When Ti6SiC2 (P-6) is calculated with DFT-r2SCAN, the density of states within about 0.2 eV of the Fermi level is 0.441 states/eV per atom.

We ran BEEF-vdW on Ti3Ru4 (I4/mmm) and found that its density of states within about 0.2 eV of the Fermi level is 1.127 states/eV per atom.

When Y3SiN (Cmcm) ((001) in-plane biaxial strain of -0.5%) is calculated with DFT-PBEsol, the density of states within about 0.2 eV of the Fermi level is 0.903 states/eV per atom, the energy relative to the unstrained cell is 0.616 meV/atom and the mean in-plane stress, positive in tension is -0.783 GPa.

When NiMn4C2As (P-6m2) ((11-20) in-plane biaxial strain of +1.6%) is calculated with mBEEF, the density of states within about 0.2 eV of the Fermi level is 0.568 states/eV per atom, the spin polarisation near the Fermi level is -43.46 % and the largest spin moment on one atom is 2.711 μB.

We ran DFT-HSE06 on IrCu2Al4 (Cmmm) (at 6 GPa) and found that its density of states within about 0.2 eV of the Fermi level is 0.190 states/eV per atom.

When VSn2Se5S (Cm) is calculated with rev-vdW-DF2, the density of states within about 0.2 eV of the Fermi level is 0.410 states/eV per atom, the spin polarisation near the Fermi level is 37.86 % and the largest spin moment on one atom is 0.595 μB.

We ran r2SCAN+rVV10 on TiMoTe4 (P2/m) (remark: doubtful: a missing or small moment may come from starting with too little spin, or none) and found that its density of states within about 0.2 eV of the Fermi level is 0.643 states/eV per atom.

We ran DFT-r2SCAN on MoTiP2 (P6_3/mmc) and found that its density of states within about 0.2 eV of the Fermi level is 0.492 states/eV per atom, its shear modulus (Hill average) is 112.9 GPa, its Young's modulus (Hill average) is 280.1 GPa, its elastic constant C11 is 259.7 GPa, its elastic constant C12 is 99.34 GPa and its elastic constant C13 is 144.4 GPa.

We ran HLE17 on Cu4AgDy (F-43m) (lattice fixed to that of UAgCu4) and found that its density of states within about 0.2 eV of the Fermi level is 0.872 states/eV per atom, its spin polarisation near the Fermi level is -28.06 % and its largest spin moment on one atom is 4.105 μB.

When Pd2SmCaAs2 (P-3m1) is calculated with DFT-PBEsol, the density of states within about 0.2 eV of the Fermi level is 1.482 states/eV per atom, the spin polarisation near the Fermi level is 74.46 % and the largest spin moment on one atom is 5.306 μB.

We ran optB88-vdW on In2PdMg5 (I4/mmm) (+1% (001) biaxial strain, out-of-plane dimension fixed) (remark: doubtful) and found that its density of states within about 0.2 eV of the Fermi level is 0.332 states/eV per atom.

When Sn2Cu2Y (P4/nmm) is calculated with HSEsol, the density of states within about 0.2 eV of the Fermi level is 0.250 states/eV per atom.

We ran DFT-r2SCAN on CaAg6Sn2 (P4/mmm) and found that its density of states within about 0.2 eV of the Fermi level is 0.240 states/eV per atom.

When GaTa2 (I4/mmm) (lattice fixed to that of Ta2Cd) is calculated with SOGGA, the density of states within about 0.2 eV of the Fermi level is 0.960 states/eV per atom and the mean Fermi velocity is 3.151 10⁵ m/s.

We ran OFR2 on Co3MnHf2 (R-3m) (-1.5% (0001) biaxial strain, out-of-plane dimension fixed) and found that its density of states within about 0.2 eV of the Fermi level is 1.115 states/eV per atom, its spin polarisation near the Fermi level is 1.77 % and its largest spin moment on one atom is 2.113 μB.

We ran rVV10 on Pt2Cu3 (R-3m) (on the lattice of Co2Cu3) and found that its density of states within about 0.2 eV of the Fermi level is 0.372 states/eV per atom.

We ran DFT-PBEsol on CoFeTaTi (F-43m) ((001) in-plane biaxial strain of -2%) and found that its density of states within about 0.2 eV of the Fermi level is 0.971 states/eV per atom, its mean Fermi velocity is 2.939 10⁵ m/s, its spin polarisation near the Fermi level is 24.80 %, its largest spin moment on one atom is 0.933 μB, its magnetocrystalline anisotropy (positive for an easy axis) is -0.046 meV/atom and its magnetocrystalline anisotropy per volume (positive for an easy axis) is -0.563 MJ/m³.

When Cu4IrW (F-43m) is calculated with mBEEF, the density of states within about 0.2 eV of the Fermi level is 0.550 states/eV per atom.

When TaCrIrNi (Pmmm) is calculated with DFT-HSE06, the density of states within about 0.2 eV of the Fermi level is 0.400 states/eV per atom, the spin polarisation near the Fermi level is -36.75 % and the largest spin moment on one atom is 2.802 μB.

We ran vdW-DF-cx on CoIrMo2 (P4/mmm) and found that its density of states within about 0.2 eV of the Fermi level is 0.596 states/eV per atom and its mean Fermi velocity is 5.565 10⁵ m/s.

We ran optB88-vdW on Ni2CuIn2 (P-3m1) (-1.5% biaxial strain in the (0001) plane) and found that its density of states within about 0.2 eV of the Fermi level is 0.568 states/eV per atom.

We ran DFT-PBEsol on Mg3VNi4 (R-3m) (-0.8% uniaxial strain along [11-20]) and found that its density of states within about 0.2 eV of the Fermi level is 0.801 states/eV per atom, its energy relative to the unstrained cell is 0.367 meV/atom and its uniaxial stress, positive in tension is -1.088 GPa.

When ZnNiCo2Sc4 (R-3m) is calculated with DFT-r2SCAN, the density of states within about 0.2 eV of the Fermi level is 0.661 states/eV per atom, the shear modulus (Hill average) is 49.88 GPa, the Young's modulus (Hill average) is 130.4 GPa, the elastic constant C11 is 178.9 GPa, the elastic constant C12 is 82.28 GPa and the elastic constant C13 is 76.52 GPa.

We ran TASK on ScCuPb (P-62m) (+1.6% biaxial strain in the (10-10) plane, other dimensions held) and found that its density of states within about 0.2 eV of the Fermi level is 0.167 states/eV per atom.